adlayer of MeCp on Hf/N-terminated HfN(100), 1.03 nm² cell / rev-vdW-DF2 (remark: not checked against measurements; the program warned about an electronic state) / mean reaction energy per adsorbate for forming the adlayer from CH₄(g) and H₂(g), at 2.9 nm⁻² 4.84 eV / mean reaction energy per adsorbate for forming the adlayer from CH₄(g) and H₂(g), at 3.9 nm⁻² 5.08 eV
Me-amd overlayer on the Ni(111) surface, 0.85 nm² cell, Me-amd: N,N'-dimethylacetamidinate / rev-vdW-DF2 (remark: not checked against measurements; at best metastable in rev-vdW-DF2; a forced packing, past saturation) / Ē_f per adsorbate (θ = 4.7 nm⁻², zero of energy: CH₄(g), NH₃(g), H₂(g)) 4.54 eV